Simulation summary

* Rb2InBiCl6 (rubidium indium bismuth chloride) (Fm-3m): DFT-r2SCAN computed smallest direct gap 1.208 eV